First-principles data

AgAuZr6 (100) surface (I4/mmm), 11.2 Å film by r²SCAN → electronic density of states near the Fermi level (within about 0.2 eV) 1.187 states/eV per atom
cubic SnRuMn2 (F-43m), point defect Ge_Sn, 1 in 8 by PBEsol+DMFT → largest local d moment surviving at long times in the paramagnet 3.703 μB, maximum instantaneous local moment of a d shell 3.835 μB
Ge2Si5C (I-4) by r²SCAN → elastic stiffness c44 100.4 GPa, Poisson's ratio (Hill) 0.201, estimated Vickers hardness (empirical correlation) 12.40 GPa, polycrystalline P-wave velocity 7.910 km s⁻¹, vt (polycrystal) 4.837 km s⁻¹, Debye temperature from elastic wave velocities 611.3 K
ZrTe2 (010) surface (C2/m), 7.7 Å film by r²SCAN → mean nearest-neighbour (NN) spacing 2.830 Å, height difference between the highest and lowest nuclei in the film 6.770 Å, closest atom–atom distance 2.739 Å
Y3LuSc4In4O2 (Amm2) by GGA-PBEsol (remark: doubtful: it relaxed to a cell whose proportions differ from the given one's by over 8%) → electronic density of states near the Fermi level (within about 0.4 eV) 0.569 states/eV per atom, Y2Sc2In2O–Lu2Sc2In2O mixing energy (I4/mmm endmembers as reference) 1.027 meV/atom
RhTi2 (001) surface (Cmcm), 6.5 Å film by GGA-PBEsol → WF 4.40 eV
ScBiS2 (C2/c) by PET-OMat-S (machine-learned potential) → GH 18.54 GPa, polycrystalline Young's modulus (Hill) 50.42 GPa, Poisson's ratio (Hill) 0.360, polycrystalline P-wave velocity 4.006 km s⁻¹, vt (polycrystal) 1.876 km s⁻¹, Debye temperature from elastic wave velocities 214.8 K
Ag6Sr2Ba (10-10) surface (P6/mmm), 21.4 Å film by HSE → theoretical band gap 0.00 eV
wurtzite ZnSe (P63mc), Re substituting for Zn, 1 in 24 by r2SCAN+D3(BJ) → substitution energy 5.25 eV
Na2H6PtO6 (P-3), sheet, 2 layers by HISS+SOC → theoretical minimum direct energy gap 5.773 eV
Au2Pd16Mg9Ca9Si18 (Cm), close pair by GGA-PBEsol (remark: doubtful) → energy change ΔE on forming the pair from isolated defects 0.005 eV
ZrS2Br2 (C2/m), sheet, 2 layers by DFT-LDA → IP 6.12 eV